Calculations on the added Zr atom (originally bonded to 6 F) carrying 2 CF3COO (the surface has 2 F fewer) on β-ZrF4(100) plus one ZrF4 formula unit (1.54 nm² supercell) with r2SCAN+rVV10 yield a QTAIM charge of the Zr atom of 2.87 e, a total ligand charge from Bader analysis of -1.35 e, an outward relaxation of the Zr atom of -0.06 angstrom, a shortest bond length between the Zr atom and the surface of 2.07 angstrom and a Nb(Zr–surface), remaining of 4.